SCAN+rVV10 predicts that Sn3GeTe4 (space group Pm-3m) has a ΔE_f of -0.15 eV/atom. r²SCAN+D3(BJ)-ATM gives SnZn2SiAs4 (space group #82) a ΔE_f of -0.26 eV/atom. Measurements on Al2TiO5 (Cmcm) find a formation enthalpy of -2625.5 kJ/mol (298 K). SevenNet-l3i5 (machine-learned potential) gives β-aluminum titanate a ΔE_f of -3.02 eV/atom. BLYP+D3 predicts that Mg3CaO4 (space group Pmmm) has a ΔE_f of -3.12 eV/atom. revTPSS gives RuIrW2 (space group #123) a ΔE_f of -0.11 eV/atom. PBEsol gives ZnCuPt2 (space group #139) a ΔE_f of -0.37 eV/atom. HSE06 predicts that TiZrTaSe6 (space group P3m1) (remark: doubtful: it includes the strain energy of another functional's geometry) has a ΔE_f of -1.21 eV/atom. PET-OMat-S (machine-learned potential) gives Cu2RhSc (space group #139) a ΔE_f of -0.44 eV/atom. vdW-DF3-opt1 gives IrMo (space group #123) a ΔE_f of -0.30 eV/atom. LDA gives AlZnBaSi2 (space group #119) (remark: doubtful: it includes the strain energy of another functional's geometry) a ΔE_f of -0.31 eV/atom. LDA gives InBNP (space group #26) a ΔE_f of -0.24 eV/atom. LDA gives Ag2CaGeS4 (space group #23) a ΔE_f of -0.86 eV/atom. PBEsol predicts that Ta2Li2SeS3 (space group #156) has a ΔE_f of -1.29 eV/atom. PET-OMat-S (machine-learned potential) predicts that Ta3Nb3C4 (space group Amm2) has a ΔE_f of -0.16 eV/atom. LDA predicts that WSnBaO6 (space group #149) (remark: doubtful: it includes the strain energy of another functional's geometry) has a ΔE_f of -2.57 eV/atom. r²SCAN+rVV10 gives Mo2TiTe6 (space group C2/m) a ΔE_f of -0.41 eV/atom. vdW-DF2 predicts that BiCdSrNa (space group #216) has a ΔE_f of -0.60 eV/atom. LDA predicts that Hf3Pd3CuAu2In3 (space group Imm2) (remark: doubtful: it includes the strain energy of another functional's geometry) has a ΔE_f of -0.55 eV/atom. r2SCAN predicts that BeMg2Te3 (space group #9) has a ΔE_f of -0.83 eV/atom. r2SCAN gives CdCu2GeTe2Se2 (space group #5) a ΔE_f of -0.31 eV/atom. MS1 gives SnCaF6 (space group #225) a ΔE_f of -3.07 eV/atom. SevenNet-l3i5+D3(BJ) (machine-learned potential) predicts that ZnCd2CaTe4 (space group #160) has a ΔE_f of -0.59 eV/atom. BLYP predicts that CdAu2GeSeSTe2 (space group #8) (remark: doubtful: it includes the strain energy of another functional's geometry) has a ΔE_f of -0.15 eV/atom. HSE06+D3(BJ) predicts that Pt3TiS3Se5 (space group #6) has a ΔE_f of -0.67 eV/atom.